Calculated properties

## substitutional S at the Al site of the Σ5 (310)[001] symmetric tilt grain boundary in CsCl-type RuAl, solute concentration at the boundary of 1 atom/0.84 nm²
PBEsol results
remark: not checked against measurements
segregation energy from a substitutional site in bulk RuAl (negative if bound) (most stable site): -0.83 eV